{"formula": "silver interstitial in hydrogenated SiCN glass, 21 at.% hydrogen", "case": "charge state q = -1, lowest-energy site per supercell, averaged over supercells", "xc": "DFT-r2SCAN", "remark": "this method missed its lab check; the glass is a bond-switching model; the guest binds to a flaw of the glass in some cells", "distance from Ag to its nearest atom [Å]": 1.95}